Computed values

regular Si-Si bond with added NH near the interface of SiO2 on Si0.5Ge0.5(001) strained to Si, 1.6 Å into the Si0.5Ge0.5 from interface 1 by r²SCAN (remark: one site in one model; shallow levels aren't counted; a lower structure may be missing) -> stable charge across the gap of Si0.5Ge0.5 0.00 e